r2SCAN run on lonsdaleite (C) (P63/mmc), (0001) surface, 8.3 Å film, hydrogen-capped finished: valence band maximum below the vacuum level = 3.36 eV
PBEsol run on diamond cubic Si (Fd-3m), (111) surface, 15.7 Å film, hydrogen-capped finished: valence band maximum below the vacuum level = 4.70 eV
PBE run on In2PAs (R3m), (11-20) surface, 10.7 Å film finished: valence band maximum below the vacuum level = 5.01 eV
WC run on (100) orthorhombic plumbous chloride surface, 11.3 Å film finished: valence band maximum below the vacuum level = 5.54 eV
PBEsol run on GeBi2S2Te2, Se substituting for S (6-fold site) in a sheet, 1 in 8 (remark: doubtful) finished: valence band maximum below the vacuum level = 5.26 eV
rev-vdW-DF2 run on WSeTe (P-3m1), 2D sheet, 2 layers finished: valence band maximum below the vacuum level = 4.37 eV
PBEsol run on (100) BaCaZr2O6 surface (Imm2), 11.7 Å film finished: valence band maximum below the vacuum level = 5.52 eV
HSE06 run on (11-20) In2AlNP2 surface (P3m1), 5.8 Å film finished: valence band maximum below the vacuum level = 5.67 eV